DFT results

GaN, defect pair of Ga-site Si and a vacant Ga site (Si_Ga–Va_Ga), charge 0, spin 1, about C1 symmetry, nucleus: Ga with 4 N at 1.93 to 1.95 Å, 3.89 Å from the atom with the most spin, mean of 2 alike by r2SCAN on HSE06 geometries (remark: the ground state is unsure; the isotropic part lacks core polarization; in a test radical the isotropic part was over 25% off the all-electron value) -> isotropic hyperfine parameter a(⁶⁹Ga) -51.1 MHz, dipolar hyperfine coupling T(⁶⁹Ga) (A∥ = A_iso + 2T) 0.53 MHz